rock-salt YN (space group Fm-3m), ε_biax = -1.6% in the (001) plane by r2SCAN => total energy per atom referenced to zero strain 9.698 meV/atom, half-trace of the in-plane stress tensor (compression negative) -6.675 GPa
h-MgO, [0001] axis strained by +2.25%, remaining dimensions unchanged by rigid-ion Morse (force field) => total energy per atom referenced to zero strain 3.957 meV/atom, axial stress under uniaxial loading (tensile positive) 4.754 GPa
Co2GeSi (space group P21), +1.5% shear strain between [001] and [010] by MACE-MPA-0 (machine-learned potential) => total energy per atom referenced to zero strain 0.896 meV/atom, τ_shear 1.659 GPa
Na3BS3 (space group C2/c), +4.5% shear strain between [001] and [010] by PBEsol => total energy per atom referenced to zero strain 1.260 meV/atom, τ_shear 0.442 GPa
wurtzite GaN (space group P63mc), ε_biax = +1% in the (0001) plane by Stillinger-Weber (force field) => total energy per atom referenced to zero strain 2.918 meV/atom, half-trace of the in-plane stress tensor (compression negative) 4.037 GPa
matlockite-type SrFBr, -1% axial strain in the [110] direction by r2SCAN => total energy per atom referenced to zero strain 0.446 meV/atom, axial stress under uniaxial loading (tensile positive) -0.579 GPa
beta-SiC, ε_biax = +3% in the (110) plane by Vashishta (force field) => total energy per atom referenced to zero strain 24.57 meV/atom, half-trace of the in-plane stress tensor (compression negative) 12.12 GPa
La3Sc2N5 (space group C2/m), ε_biax = +1.5% in the (001) plane, all other strains zero by MACE-MPA-0+D3(BJ) (machine-learned potential) => total energy per atom referenced to zero strain 6.627 meV/atom, half-trace of the in-plane stress tensor (compression negative) 4.444 GPa
TaNb4P5 (space group P-6m2), ε_biax = +2% in the (0001) plane, all other strains zero by PBE => total energy per atom referenced to zero strain 13.33 meV/atom, half-trace of the in-plane stress tensor (compression negative) 6.726 GPa
monoclinic ZnWO4, +2% axial strain in the [010] direction by PBE => total energy per atom referenced to zero strain 1.392 meV/atom, axial stress under uniaxial loading (tensile positive) 2.030 GPa
MoSSe, sheet, +3.6% uniaxial strain along a shortest lattice vector by PBE => total energy per atom referenced to zero strain 12.08 meV/atom, uniaxial stress (tension positive) 3.477 N/m
NaLiTa2O6 (space group R32), +1.5% axial strain in the [1-100] direction by PET-OMat-S (machine-learned potential) => total energy per atom referenced to zero strain 1.723 meV/atom, axial stress under uniaxial loading (tensile positive) 3.167 GPa
SnSi3C4 (space group P-43m), -2.4% axial strain in the [111] direction by PBE+D3 => total energy per atom referenced to zero strain 9.482 meV/atom, axial stress under uniaxial loading (tensile positive) -10.92 GPa
MnMoGe2 (space group P21), +2% biaxial strain in the (001) plane by MACE-MPA-0 (machine-learned potential) => total energy per atom referenced to zero strain 8.110 meV/atom, half-trace of the in-plane stress tensor (compression negative) 4.204 GPa
GeSi5N8 (space group Pm), ε_biax = +1% in the (001) plane by PBEsol => total energy per atom referenced to zero strain 2.935 meV/atom, half-trace of the in-plane stress tensor (compression negative) 4.341 GPa
LaAgTi2O6 (space group P4/mmm), ε_biax = +3.6% in the (001) plane, all other strains zero by PBEsol => total energy per atom referenced to zero strain 36.68 meV/atom, half-trace of the in-plane stress tensor (compression negative) 13.27 GPa
CdZnSc4O8 (space group F-43m), +4.5% [110]/[001] shear strain by PET-OMAD-S+D3(BJ) (machine-learned potential) => total energy per atom referenced to zero strain 5.811 meV/atom, τ_shear 3.425 GPa
MnPTe3, free-standing 2D crystal, both in-plane lattice constants changed by -3% by LDA (remark: doubtful) => total energy per atom referenced to zero strain 19.90 meV/atom
TaWCo6 (space group P-6m2), -2.4% biaxial strain in the (11-20) plane by EAM (force field) => total energy per atom referenced to zero strain -3.515 meV/atom, half-trace of the in-plane stress tensor (compression negative) -1.577 GPa
Zn8S7Se (space group P3m1), +3% axial strain in the [0001] direction by Stillinger-Weber (force field) => total energy per atom referenced to zero strain 3.992 meV/atom, axial stress under uniaxial loading (tensile positive) 2.126 GPa
In4TeS3, free-standing 2D crystal, both in-plane lattice constants changed by +2% by MACE-MPA-0 (machine-learned potential) => total energy per atom referenced to zero strain 4.155 meV/atom, average in-plane stress σ_2D (+ tensile, − compressive) 0.595 N/m
Ga2AlN3 (space group Immm), -0.5% axial strain in the [001] direction by CHGNet 0.3.0 (machine-learned potential) => total energy per atom referenced to zero strain 0.122 meV/atom, axial stress under uniaxial loading (tensile positive) -0.769 GPa
Mn3Co3Pt2 (space group P4mm), ε_biax = -1% in the (001) plane by MACE-MPA-0 (machine-learned potential) (remark: not the ground state) => total energy per atom referenced to zero strain 1.561 meV/atom, half-trace of the in-plane stress tensor (compression negative) -1.950 GPa
Ba2YNbO6 (space group Fm-3m), +1.5% uniaxial strain along [111], other dimensions held by PET-OMat-S+D3(BJ) (machine-learned potential) => total energy per atom referenced to zero strain 2.431 meV/atom, axial stress under uniaxial loading (tensile positive) 3.301 GPa